Calculated properties

1. MoSi2 thermal ALD using MoCl5 first, SiHCl3 second and H2 third, on the Mo/Si-terminated tetragonal MoSi2(110) substrate, doses: 10 Pa for 2 s then 100 Pa for 10 s then 100 Pa for 10 s, with 5 s purges: a mean-field microkinetic model on RPBE//rev-vdW-DF2 (worse than guessing on published processes) (remark: this model missed its lab check; some by-products' volatility is assumed; no growth of MoSi2; that may be false, as this functional puts deposition too far uphill; the amount may depend on the film's assumed reach) net Mo growth per cycle (100 °C) 0.00 atoms/nm², net Si growth per cycle (100 °C) 0.00 atoms/nm², net Mo growth per cycle (200 °C) 0.00 atoms/nm², net Si growth per cycle (200 °C) 0.00 atoms/nm², net Mo growth per cycle (300 °C) -0.010 atoms/nm², net Si growth per cycle (300 °C) -0.021 atoms/nm²
2. MoO2(acac)2/O3 thermal ALD process for Mo on Mo(321), doses: 10 Pa for 2 s then 100 Pa for 10 s, with 5 s purges, acac: acetylacetonate: a mean-field microkinetic model on r2SCAN+rVV10//rev-vdW-DF2 (worse than guessing on published processes) (remark: this model missed its lab check; every site acts as a step edge in the model; the precursor already loosens a ligand as it lands; the model has no sink for the precursor's carbon, so any that stays limits growth; saturation is unsure, as dense layers rebuild the surface; no growth of Mo, with solid MoO2 favoured; that may be false, as this functional puts deposition too far uphill) net Mo growth per cycle (100 °C) 0.00 atoms/nm², net Mo growth per cycle (200 °C) 0.00 atoms/nm², net Mo growth per cycle (400 °C) 0.00 atoms/nm²